{"compound": "adsorbate-free AlN(11-20)", "system": "reaction N2H4(g) → N2H3* + H* (dissociative adsorption; N2H3 goes to the Al atom and H to the N atom) at two bonded surface atoms (bare Al and bare N), 1.07 nm² cell", "method": "r2SCAN+rVV10", "remark": "charges from the smooth valence density", "effective Bader charge at the TS geometry of the Al atom taking part in the reaction [e]": 2.40, "effective Bader charge at the TS geometry of the H atom taking part in the reaction [e]": 0.47}
{"compound": "OSG (SiCOH) with one methyl group per three Si atoms (modeled as Si30C10O55H30)", "system": "reaction Si-O + H2S → Si-SH + H-O of one molecule with one Si-O bond, at one 1.62 Å bond picked as typical, with the attacked Si bonded to 4 O, and the leaving O to 2 Si at an angle of 137° to the bond", "method": "r2SCAN on r2SCAN+rVV10 geometries", "remark": "the same calculation in r2SCAN+rVV10 missed its lab check on reaction energies; the glass is a bond-switching model; the attacked bond doesn't fully break", "product-state energy with the free molecule plus empty glass as the zero of energy (negative = more stable) [eV]": 1.77}
{"compound": "(100)-oriented freestanding β-Ga2O3 (C2/m) film 6 cation layers thick", "system": "indexed on a 12.2 × 3.0 × 5.8 Å cell, 2×1 cell, bare, doped with 1 Sc for Ga per 35 Å² cell, dopants in the middle layers", "method": "r2SCAN on r2SCAN+rVV10 geometries", "remark": "not checked against measurements", "solution energy (taking up bixbyite Sc2O3 and giving off β-Ga2O3) [eV per Sc]": 0.313, "magnitude of the dopant-induced change in the vacuum potential step across the slab [eV]": 0.16}
{"compound": "NiAl", "space_group": "Pm-3m", "system": "F-O pair (F off-centre on a vacant Ni site and O off-centre on a vacant Ni site), CsCl type structure, 108-site supercell, 2.35 Å apart, on lattice sites 2.86 Å apart, sharing no host neighbours, F beside 2 Al, O beside 4 Al and 1 Ni", "method": "RPBE on rescaled r2SCAN geometries", "remark": "not checked against measurements; may include binding to the vacancies beside the guests; the interaction reaches far, so further shells and periodic images may matter", "pair binding energy (positive when binding is favorable) [eV]": 0.835}
{"compound": "α-cristobalite SiO2(101) surface with 4.9 single silanol groups per nm²", "system": "band of the bend of OH bonded to Si (mixed with the Si-O stretch of OH bonded to Si; motion of the slab's own bonds; 3 modes per cell) at the reacting site after the step O-H* + HfBr4 → O-HfBr3* + HBr, 1.6 nm² cell", "method": "r2SCAN+rVV10", "remark": "such values missed their lab check in r2SCAN+rVV10; the product may have lower forms; less sure, as it couples to atoms that were held", "harmonic wavenumber of the lowest mode in the band [cm-1]": 863, "harmonic vibrational frequency of the band's highest mode [cm-1]": 896, "harmonic vibrational wavenumber for light polarised along the surface normal [cm-1]": 886, "harmonic wavenumber for an electric field parallel to the surface [cm-1]": 873}
{"compound": "an extra Ru atom in amorphous TiSi2O6", "system": "charge +2, mean over cells' lowest sites", "method": "r2SCAN meta-GGA", "remark": "a learned potential made the glass", "electrons lost by Ru according to Bader charge analysis [e]": 1.30, "M_tot [μ_B]": 1}
{"compound": "aqueous acid attack by H3O⁺ on cluster-modeled low-k organosilicate (Si(CH3)F2-OSiH3) with hydrolytic Si-O bond rupture", "system": "3 further explicit waters, etchant at 1 mol/L, an alternative to the lowest path found, associative path", "method": "ωB97M-V/SMD//B3LYP-D4", "remark": "this method missed its lab check; probably too high, as the hydronium must stay beside the bond", "Gibbs free energy of activation ΔG‡ at 25 °C for the greatest climb from the reactants or any previously reached minimum [kJ mol⁻¹]": 100.0}
{"compound": "the gas-phase dissociative electron attachment e⁻ + Mg(SiMe3)Cl → MgCl + SiMe3⁻", "method": "CCSD(T)//ωB97X-D3(BJ)", "remark": "not checked against measurements", "0 K thermochemical limit for the reaction [eV]": 1.57}
{"compound": "beta-Ga2O3", "system": "substitutional sulfur on the oxygen site, on the O site with 3 Ga neighbours at a mean 1.91 Å, net spin 1 μB at charge +1 and 0 μB at charge 0", "method": "r2SCAN meta-GGA", "remark": "one charge is never the lowest (negative U); such energies were too low in their lab check", "vertical emission energy for radiative electron capture at charge state +1 [eV]": 1.79}
{"compound": "breaking of the Ga-N bond in a cluster model of GaN, Ga(OH)F(H2O)-NHGa(OH)2(H2O), on reaction with HF2⁻ in the aqueous phase", "system": "3 further explicit waters, etchant at 1 mol/L, a path on which the metal first binds the new group", "method": "r2SCAN-D4/SMD//B3LYP-D4", "remark": "this method missed its lab check; includes the metal's uptake of water; the metal may hold too few waters; forms with a further bridge, which can be much lower, were left out", "product-complex free energy at 25 °C, referenced to the free reactants [kJ mol⁻¹]": -56.3}
{"compound": "InGaZnO4", "space_group": "P2/m, #10", "system": "magnesium-zinc pair (Mg_Zn–Zn_Ga), with its cations ordered, net spin 1 μB at charge 0 and 0 μB at charge -1", "method": "HSE06 hybrid DFT", "remark": "such barriers missed their lab check, and real ones can be far lower", "ΔEb for electron capture, q = 0 (classical, from potential energy curves along the configuration coordinate) [eV]": 0.32}
{"compound": "(-111)-oriented monoclinic HfO2 after surface hydroxylation (2.3 × 10¹⁴ terminal and 2.3 × 10¹⁴ bridging OH groups/cm²)", "system": "Co atom (bonded to N and 3 C) of intact adsorbed Co(CO)3(NO), coverage 0.76 per nm²", "method": "r2SCAN ΔSCF on r2SCAN+rVV10 geometries", "remark": "not checked against measurements; a bond of the surface opens; less sure for a transition metal in a compound", "Co 2p3/2 XPS chemical shift with respect to Co bound to N and 3 C in gas-phase Co(CO)3(NO) [eV]": -1.69, "Co 2p3/2 CLS, initial-state component, relative to Co bonded to N and 3 C in Co(CO)3(NO)(g) [eV]": -0.42, "final-state relaxation contribution to the Co 2p3/2 core-level binding-energy shift vs. gaseous Co(CO)3(NO) (Co bonded to N and 3 C) [eV]": -1.27}
{"compound": "NbN", "space_group": "P-6m2, #187", "system": "La in solid solution, rich limits set by the pure elements or spontaneous vacancies, ignoring other compounds", "method": "RPBE on r2SCAN geometries", "remark": "the same calculation in r2SCAN missed its lab check", "activation energy for Nb-vacancy-mediated diffusion at equilibrium under Nb-rich conditions, referenced to the most stable site [eV]": 4.89, "equilibrium activation energy for diffusion by the Nb vacancy mechanism, relative to its most stable site (N-rich limit) [eV]": 2.98}
{"compound": "non-defective Hf-O bond near the HfO2-on-Ge(001) interface", "system": "1.8 Å into the amorphous HfO2 from interface 1, the upper (001) face of Ge against HfO2, total charge 0, reaction: among the atoms of Hf-O + HF, a step that breaks O-Hf, O-Hf, O-Hf, O-Hf, Hf-O and O-H and forms O-Hf and O-H", "method": "HISS + transition-state theory with a kT/h prefactor", "remark": "one path at one site in one model; a more direct path may be much lower; not checked against measurements", "lg(kf/s⁻¹), ZPE-corrected, at 125 °C": -9.7, "lg(kf/s⁻¹), ZPE-corrected, at 400 °C": -0.2, "log10(k_reverse [s⁻¹]) at 125 °C, incl. ZPE": -19.0, "log10(k_reverse [s⁻¹]) at 400 °C, incl. ZPE": -5.7}
{"compound": "AlClI3* → AlI3* + Cl* on the Al-terminated D0₂₃ ZrAl3(110) surface", "method": "rev-vdW-DF2", "remark": "this method missed its lab check; an earlier saddle may be higher", "Ea from the adsorbed reactant [eV]": 0.63}
{"compound": "NbSi2", "space_group": "P6_222, #180", "system": "substitutional potassium on the silicon site, rich limits set by the pure elements or spontaneous vacancies, ignoring other compounds", "method": "RPBE on r2SCAN geometries", "remark": "not checked against measurements", "heat of solution of bulk potassium at the Nb-rich limit [eV]": 5.67, "heat of solution of bulk potassium at the Si-rich limit [eV]": 6.46}
{"compound": "the gas-phase ligand exchange Ti(CH3)3Br + Al(CH3)3 → Ti(CH3)4 + Al(CH3)2Br", "method": "collision-limit rate theory on ωB97M-V//ωB97X-D3(BJ)", "remark": "not checked against measurements; no saddle was found, and the real rate may be far lower", "log10 rate constant (upper bound, cm3 molecule-1 s-1, 100 °C, high-P limit)": -13.7, "log10 rate constant (upper bound, cm3 molecule-1 s-1, 200 °C, high-P limit)": -12.8, "log10 rate constant (upper bound, cm3 molecule-1 s-1, 300 °C, high-P limit)": -12.1, "log10 rate constant (upper bound, cm3 molecule-1 s-1, 400 °C, high-P limit)": -11.7}
{"compound": "Y-doped, O-deficient tetragonal HfO2 (P42/nmc) with Y on 12.5% of cation sites and compensating vacancies on 3.12% of O sites", "system": "clamped to the polar phase's (001) plane at +2% biaxial strain, in its own lowest orientation, one quasi-random Hf28Y4O62 cell", "method": "r2SCAN meta-GGA", "remark": "not checked against measurements; the tetragonal cell is distorted, and is tetragonal only on average", "computed VBM–CBM gap (counting any defect levels) [eV]": 4.72}
{"compound": "isolated Au adatom on Mo(110) under 3% biaxial compressive strain", "method": "r2SCAN+rVV10", "remark": "not checked against measurements", "adatom migration barrier for hopping in the most favorable direction [eV]": 0.240}
{"compound": "Rh(100) with adsorbed BF3", "method": "optB88-vdW//rev-vdW-DF2", "remark": "the same calculation in rev-vdW-DF2 missed its lab check on binding energies", "ΔG of adsorption at 200 °C and a pressure of 10 Pa, harmonic adsorbate model [eV]": 0.75, "ΔG of adsorption at 300 °C and a pressure of 10 Pa, harmonic adsorbate model [eV]": 0.95, "ΔG of adsorption at 400 °C and a pressure of 10 Pa, harmonic adsorbate model [eV]": 1.15}
{"compound": "pristine (111) facet of Ni", "system": "ordered monolayer of the alkyne C20H38 (R-C≡CH → RCC* + ½ H2, R = octadecyl), 5.5 molecules per nm², 2 per cell", "method": "rev-vdW-DF2", "remark": "not checked against measurements", "reaction energy per molecule relative to the uncoated surface and gas-phase molecules (negative = favorable) [eV]": -3.29, "monolayer formation energy per unit area from the uncoated surface and the gas (negative if favourable) [eV/nm²]": -18.1, "bare-surface work function Φ0 [eV]": 5.36}
{"compound": "polar orthorhombic (Pca21) Hf0.5Zr0.5O2 with Sr on 3.12% of the cation sites and compensating vacancies on 1.56% of the O sites", "system": "clamped to the polar phase's (111) plane at +2% biaxial strain, in its own lowest orientation, one quasi-random Zr16Hf15SrO63 cell", "method": "r2SCAN+rVV10", "remark": "not checked against measurements", "shortest pseudocubic lattice parameter [angstrom]": 5.089, "intermediate edge length of the pseudocubic cell [angstrom]": 5.119, "longest pseudocubic axis [angstrom]": 5.305}
{"compound": "a shorted capacitor of polar (Pca21) Hf0.5Zr0.5O2 (001) between Mo(110) electrodes", "system": "8 cation planes thick, ordered alloy, bcc Mo strained to fit the film, single domain, polarization counted from cubic fluorite, with In in place of all the outermost cations and 1/2 O removed for each outermost cation at its top interface, polarized toward the top interface", "method": "LDA on r2SCAN+rVV10 geometries", "remark": "not checked against measurements; an interface reacted", "electron barrier shift ΔΦe at the upper interface (nonstoichiometric minus stoichiometric) [eV]": 0.76}
{"compound": "zinc-blende GaAs", "system": "boron at an interstitial site, charge -1", "method": "r2SCAN meta-GGA", "B–Ga distance (3rd to 4th nearest Ga atoms) [angstrom]": 3.23, "B–Ga stretching force constant for the 3rd to 4th nearest Ga atoms [eV/Å²]": 0.4}